First-principles data

According to PBEsol+D3(BJ), BaSiTe3 (C2/m, monoclinic) (remark: doubtful) has an effective mass of electrons of 0.75 m_0.
According to r2SCAN, MgHg2S3 (Cc, monoclinic) has an effective mass of electrons of 0.14 m_0.
According to WC, Ba2ScBiO6 (R-3) (on the lattice of Pb2ScBiO6) has an effective mass of electrons of 0.52 m_0.
According to PBEsol, Ga5N2P2As (Imm2, orthorhombic) (uniaxially strained by +1% along [010]) has an effective mass of electrons of 0.07 m_0.
At the HSE06 level, Sr2In3GaO8 (R-3m, rhombohedral) shows an effective mass of electrons of 0.30 m_0.
In experiments on SiC (phase not stated), the electron mass is 0.6 m_e (mean value). According to PBEsol, 27H-SiC has an effective mass of electrons of 0.45 m_0.
According to TASK, CSe2 (R-3c, rhombohedral) has an effective mass of electrons of 2.03 m_0.
According to SCAN, Nb2MoO8 (Cmm2, orthorhombic) has an effective mass of electrons of 1.40 m_0.
At the optB86b-vdW level, CdGeCl6 (R-3, rhombohedral) shows an effective mass of electrons of 0.47 m_0.
According to rVV10, Pb4H8N2S2 (C2/c) has an effective mass of electrons of 0.66 m_0.
At the r2SCAN level, AgBGeS4 (I-4, tetragonal) shows an effective mass of electrons of 0.44 m_0.
At the optB86b-vdW level, BaSr3Ti4O12 (Amm2, orthorhombic) shows an effective mass of electrons of 0.59 m_0.
At the HSE06 level, Li2InScSSe3 (P1, triclinic) shows an effective mass of electrons of 0.74 m_0.
According to LDA, YOI (R-3m, rhombohedral) ((0001)-plane biaxial strain: +2.4%) has an effective mass of electrons of 1.30 m_0.
At the r2SCAN level, Sr4P2ClI (R-3m) shows an effective mass of electrons of 0.46 m_0.
According to HSE06, GaAl4BP6 (Cm) (+3% uniaxial strain along [010]) has an effective mass of electrons of 0.38 m_0.
At the r2SCAN level, Sr3SiO (Pnma, orthorhombic) shows an effective mass of electrons of 0.19 m_0.
At the r2SCAN level, Mg2GeO4 (Imma, orthorhombic) shows an effective mass of electrons of 0.38 m_0.
According to HSE06, ScTlS2 (R-3m) has an effective mass of electrons of 0.66 m_0.
At the HSE06 level, Al5As4Sb (I-4, tetragonal) (remark: doubtful) shows an effective mass of electrons of 0.31 m_0.
According to r²SCAN+D3(BJ), MgSn2Zn3O6 (P4mm, tetragonal) has an effective mass of electrons of 0.30 m_0.
At the HLE16 level, Pb3Zn3S2Se4 (P-3m1, trigonal) shows an effective mass of electrons of 0.25 m_0.
At the r²SCAN+D3(BJ) level, C6H16B2Cl4N2 (P-1, triclinic) ((001)-plane biaxial strain: +4.5%) shows an effective mass of electrons of 1.13 m_0.
At the LDA level, CCl3F3Ge (C2/m) (on the lattice of CCl3F3Si) shows an effective mass of electrons of 3.02 m_0.
At the MN15-L level, LiAgC2 (P-6m2, hexagonal) ((0001)-plane biaxial strain: -3%) shows an effective mass of electrons of 0.33 m_0.
At the PBEsol level, Mg3GeS2Se2 (Cmmm) shows an effective mass of electrons of 0.26 m_0.
At the PBEsol level, CsTaN2O8 (C2/m) (remark: doubtful) shows an effective mass of electrons of 1.09 m_0.
According to rev-vdW-DF2, MnC18N5H16O4 (P-1) (remark: doubtful) has an effective mass of electrons of 2.87 m_0.
According to r2SCAN, Mg4SSe2Te (I-42m, tetragonal) has an effective mass of electrons of 0.24 m_0.
According to r2SCAN, Pb3STe2 (P3m1, trigonal) has an effective mass of electrons of 0.37 m_0.
At the HSE06+D3(BJ) level, C7H5IO2 (P21) shows an effective mass of electrons of 3.72 m_0.
At the PBEsol level, Sr2NaAuO4 (P4/mmm) shows an effective mass of electrons of 0.65 m_0.